Computed values

When diffusion of the pair of substitutional Nb and a vacancy on Al sites along the Σ5 (310)[001] symmetric tilt grain boundary in CsCl-type IrAl is calculated with r2SCAN meta-GGA (remark: not checked against measurements), the segregation energy relative to the same defect in bulk IrAl (negative = favourable) is -1.51 eV.